Simulation summary

[HSE06] oxygen vacancy with incorporated fluorine near the interface of amorphous SiO2 on amorphous InGaZnO4, model 2, distance from interface 1 into the amorphous InGaZnO4: 6.6 Å (remark: one site in one model; a nearby site is lower; a lower state of another sort isn't counted; a lower structure may be missing; not checked against measurements): binding energy (positive if bound) relative to interstitial F 7.0 Å into the amorphous InGaZnO4 (Fermi level at the VBM of amorphous InGaZnO4) = 2.86 eV